Computed values

ilmenite-type MgSnO3 (R-3), bands: hse06, direction: fastest, kelvin: 300, field: 100, length: 50, screening: 0.0892 / ensemble Monte Carlo (on r²SCAN's valleys corrected by HSE06, with an input set by hand) (remark: with an input chosen by hand) / electron v_d,max: 2.244 10⁷ cm/s / electric field to reach 90% of the maximum electron drift velocity: 200 kV/cm / electron drift velocity under an applied field of 100 kV/cm: 1.53 10⁷ cm/s / average energy per electron in an electric field of 100 kV/cm: 0.073 eV / average electron velocity over the first 50 nm at 100 kV/cm: 1.42 10⁷ cm/s / Monte Carlo electron mobility along the field: 520 cm² V⁻¹ s⁻¹
trigonal MgBe2N2 (P-3m1) / ensemble Monte Carlo (on r²SCAN's valleys corrected by HSE06) / electron v_d,max: 2.13 10⁷ cm/s / electric field to reach 90% of the maximum electron drift velocity: 830 kV/cm / Monte Carlo electron mobility along the field: 260 cm² V⁻¹ s⁻¹ / average energy per electron in an electric field of 100 kV/cm: 0.057 eV / average electron velocity over the first 50 nm at 100 kV/cm: 1.00 10⁷ cm/s / electron drift velocity under an applied field of 100 kV/cm: 1.06 10⁷ cm/s
Ca2Sb2O7 (Imma) / ensemble Monte Carlo (on r²SCAN's valleys corrected by HSE06) / electron v_d,max: 2.19 10⁷ cm/s / electric field to reach 90% of the maximum electron drift velocity: 470 kV/cm / Monte Carlo electron mobility along the field: 100 cm² V⁻¹ s⁻¹ / average energy per electron in an electric field of 300 kV/cm: 0.091 eV / average electron velocity over the first 50 nm at 300 kV/cm: 1.46 10⁷ cm/s / electron drift velocity under an applied field of 300 kV/cm: 1.52 10⁷ cm/s
orthorhombic CdSiN2 (Pna21), bands: hse06, direction: fastest, kelvin: 300, field: 100, length: 50, height: 1.46 / ensemble Monte Carlo (on r²SCAN's valleys corrected by HSE06, with an input set by hand) (remark: with an input chosen by hand, still rising where the simulation ends) / electron v_d,max: 2.43 10⁷ cm/s